Al (Fm-3m), free-standing 1.15 nm thick (111) film, 5 atomic layers, with 7.3 F atoms/nm² adsorbed in an ordered layer on the top face, 300 K, current along [1-21] | r²SCAN (remark: not checked against measurements) | ballistic conductance per width G/W at -0.2 eV relative to the Fermi level: 14.7 G₀/nm | ballistic conductance per width G/W at -0.1 eV relative to the Fermi level: 15.6 G₀/nm | ballistic conductance per width G/W at +0.1 eV relative to the Fermi level: 16.4 G₀/nm | ballistic conductance per width G/W at +0.2 eV relative to the Fermi level: 16.4 G₀/nm